Simulation summary

| formula | symmetry | case | theory | reciprocal of the direction-averaged inverse hole effective mass [m_0] |
|---|---|---|---|---|
| Fr4K2ICl5 | No. 164 | P = 4 GPa | SCAN+rVV10 | 1.398 |